Calculations on a Ga atom (bonded to 4 O; 3.10 Å from the defect) at an O vacancy holding two H (charge +2; as one H on metal and a hydroxyl; the missing O was bonded to 2 Ga and 1 Zn; nearest metals Ga at 2.0 Å, Zn at 2.1 Å, Ga at 2.5 Å, Ga at 3.1 Å and In at 3.4 Å) in amorphous InGaZnO$_{4}$ (a-InGaZnO$_{4}$) with r2SCAN (remark: such values missed their lab check; a learned potential made the glass) yield a ⁷¹Ga quadrupole coupling constant (C_Q) of -16.6 MHz and an asymmetry parameter η of the electric field gradient tensor of 0.87. Calculations on a Ga atom (bonded to 5 O; 3.97 Å from the defect) at an O vacancy (charge 0; the missing O was bonded to 3 Ga; nearest metals Ga at 1.7 Å, Ga at 1.9 Å, Ga at 3.1 Å, Ga at 3.2 Å and Ga at 3.7 Å) in amorphous Ga$_{2}$O$_{3}$ (a-Ga$_{2}$O$_{3}$) with HSE06 on r2SCAN geometries (remark: such values missed their lab check; a learned potential made the glass; includes a lasting rearrangement of the glass) yield a ⁷¹Ga quadrupole coupling constant (C_Q) of -21.0 MHz. Calculations on a Ga atom (bonded to 5 O; 3.34 Å from the defect) at an O vacancy holding one H (charge +1; as H on metal; the missing O was bonded to 1 In and 2 Ga; nearest metals Ga at 1.9 Å, In at 2.5 Å, Ga at 2.9 Å, Ga at 2.9 Å and Ga at 3.3 Å) in amorphous oxide with a metal composition of In:Ga:Zn = 1:4:1 with LAK on r2SCAN geometries (remark: such values missed their lab check; a learned potential made the glass) yield a ⁷¹Ga quadrupole coupling constant (C_Q) of -23.1 MHz.